First-principles data

compound  system  theory  result
a rearranged form of bare β-Ga2O3(010), after replacing 0.7 O per nm² by S  1.37 nm² cell  rev-vdW-DF2//r2SCAN+rVV10  E_vac(modified) − E_vac(unmodified), each relative to the potential deep in the slab 0.02 eV
inward diffusion of O at the ferromagnetic Ni(111) surface  oxygen at 2.1 atoms per nm², moving from its lowest energy minimum at depths up to 2.15 Å to its lowest at depths of 2.15 to 4.3 Å  r2SCAN+rVV10 + harmonic transition-state theory on rescaled rev-vdW-DF2 geometries and vibrations  log10 k (k in s⁻¹) at 200 °C -5.0; log10 k (k in s⁻¹) at 300 °C -1.9; log10 k (k in s⁻¹) at 400 °C 0.2